Simulation summary

| crystal | space group | case | theory | remark | result |
|---|---|---|---|---|---|
| LaIrGe3 | I4mm | (100)-oriented surface, slab thickness = 6.7 Å | DFT-PBE | - | density of states within about 0.2 eV of the Fermi energy 0.398 states/eV per atom |
| In3AsSb2 | P3m1 | - | DFT-PBEsol | doubtful | density of states within about 0.2 eV of the Fermi energy 0.041 states/eV per atom |
| Ti3Nb3Bi2 | R32 | - | DFT-PBEsol | - | density of states within about 0.2 eV of the Fermi energy 1.332 states/eV per atom; G_VRH 23.38 GPa; modulus of elasticity (Hill average) 66.51 GPa; elastic stiffness constant C11 170.5 GPa; elastic stiffness constant C12 133.6 GPa; elastic stiffness constant C13 125.4 GPa |
| Ti3NbN4 | R-3m | (11-20)-oriented surface, slab thickness = 6.0 Å | DFT (LDA) | - | density of states within about 0.2 eV of the Fermi energy 0.539 states/eV per atom |
| rock-salt zirconium mononitride | Fm-3m | - | DFT-PBE | - | density of states within about 0.2 eV of the Fermi energy 0.326 states/eV per atom; Fermi velocity averaged over the Fermi surface 10.35 10⁵ m/s |
| RuIrGaAl | P4mm | (110) surface, 4.2 Å film | DFT-PBEsol | - | density of states within about 0.2 eV of the Fermi energy 1.098 states/eV per atom |
| RuPdSi4 | R-3m | (11-20)-oriented surface, slab thickness = 8.0 Å | DFT-PBE | - | density of states within about 0.2 eV of the Fermi energy 0.560 states/eV per atom |
| NbNiSi | P42/mmc | (101) surface, 13.2 Å film | DFT-PBE | - | density of states within about 0.2 eV of the Fermi energy 0.914 states/eV per atom |
| CrFeTe2 | P-3m1 | - | DFT-PBEsol | - | density of states within about 0.2 eV of the Fermi energy 0.475 states/eV per atom; Fermi velocity averaged over the Fermi surface 3.889 10⁵ m/s; DOS spin polarization near EF 68.88 %; maximum spin magnetic moment on a single atom 3.005 Bohr magnetons |
| CoAl2 | P2/m | (001)-oriented surface, slab thickness = 12.7 Å | RPBE | - | density of states within about 0.2 eV of the Fermi energy 0.603 states/eV per atom |
| Si2CGe | P3m1 | (11-20)-oriented surface, slab thickness = 8.5 Å | DFT-PBEsol | doubtful | density of states within about 0.2 eV of the Fermi energy 0.188 states/eV per atom |
| WC-type niobium mononitride | - | (11-20)-oriented surface, slab thickness = 10.3 Å | DFT-PBEsol | - | density of states within about 0.2 eV of the Fermi energy 0.455 states/eV per atom |
| NiCu5 | C2/m | (010)-oriented surface, slab thickness = 7.2 Å | DFT-r2SCAN | - | density of states within about 0.2 eV of the Fermi energy 0.407 states/eV per atom |
| NbW | P2_1/m | (001)-oriented surface, slab thickness = 15.9 Å | DFT-PBE | - | density of states within about 0.2 eV of the Fermi energy 0.800 states/eV per atom |
| Pd7Ga3 | C2/m | (010) surface, 8.2 Å film | DFT-PBE | - | density of states within about 0.2 eV of the Fermi energy 0.433 states/eV per atom |
| Au2AgSn | Cmcm | - | LDA (VWN) | - | density of states within about 0.2 eV of the Fermi energy 0.302 states/eV per atom |
| titanium diantimonide | I4/mcm | (101)-oriented surface, slab thickness = 11.0 Å | DFT-PBE | - | density of states within about 0.2 eV of the Fermi energy 0.664 states/eV per atom |
| MgAg3 | I4/mmm | (100)-oriented surface, slab thickness = 6.1 Å | DFT-PBE | doubtful | density of states within about 0.2 eV of the Fermi energy 0.317 states/eV per atom |
| FeIrAl2 | Fm-3m | - | DFT-PBEsol | - | density of states within about 0.2 eV of the Fermi energy 0.653 states/eV per atom; Fermi velocity averaged over the Fermi surface 3.938 10⁵ m/s; DOS spin polarization near EF -25.17 %; maximum spin magnetic moment on a single atom 0.207 Bohr magnetons |
| MgHg2 | C2/m | (001)-oriented surface, slab thickness = 20.3 Å | DFT-PBEsol | - | density of states within about 0.2 eV of the Fermi energy 0.390 states/eV per atom |
| Hf4NbC3N2 | Imm2 | (010)-oriented surface, slab thickness = 9.0 Å | DFT-PBEsol | - | density of states within about 0.2 eV of the Fermi energy 0.235 states/eV per atom |
| Ru2ZnSi | P4/mmm | (110)-oriented surface, slab thickness = 4.1 Å | WC | - | density of states within about 0.2 eV of the Fermi energy 1.361 states/eV per atom |
| Janus PtSSe | P3m1 | 2D sheet, 3 layers thick | DFT (LDA) | doubtful | density of states within about 0.2 eV of the Fermi energy 0.155 states/eV per atom |
| IrGe | Pnma | (001)-oriented surface, slab thickness = 9.4 Å | DFT-r2SCAN | doubtful: the average over energy may be far from the value at the Fermi level itself, and can even change the other way | density of states within about 0.2 eV of the Fermi energy 0.398 states/eV per atom |
| TaNiSi2 | Pmn2_1 | (100)-oriented surface, slab thickness = 6.1 Å | DFT-PBEsol | - | density of states within about 0.2 eV of the Fermi energy 0.558 states/eV per atom |
| SrHfRu2Ge2 | Pmn2_1 | (100)-oriented surface, slab thickness = 6.6 Å | DFT-PBE | - | density of states within about 0.2 eV of the Fermi energy 0.515 states/eV per atom |
| B20 nickel monosilicide | P2_13 | (001)-oriented surface, slab thickness = 9.0 Å | DFT-PBE | - | density of states within about 0.2 eV of the Fermi energy 0.341 states/eV per atom |
| MoSiC2 | P6_3mc | - | DFT (LDA) | - | density of states within about 0.2 eV of the Fermi energy 0.352 states/eV per atom |
| B2 ScAg | Pm-3m | - | DFT-PBE | - | density of states within about 0.2 eV of the Fermi energy 0.870 states/eV per atom; Fermi velocity averaged over the Fermi surface 4.245 10⁵ m/s |
| CoFe | - | (110)-cut slab, ≈10-Å-thick layer | DFT-PBEsol | - | density of states within about 0.2 eV of the Fermi energy 0.678 states/eV per atom; maximum spin magnetic moment on a single atom 2.856 Bohr magnetons |
| AgAl | R-3m | (10-11)-oriented surface, slab thickness = 10.2 Å | PW91 | doubtful | density of states within about 0.2 eV of the Fermi energy 0.297 states/eV per atom |
| FeCoB2 | Pmc2_1 | (010)-oriented surface, slab thickness = 7.8 Å | DFT-PBEsol | - | density of states within about 0.2 eV of the Fermi energy 0.764 states/eV per atom; DOS spin polarization near EF -39.37 %; maximum spin magnetic moment on a single atom 2.068 Bohr magnetons |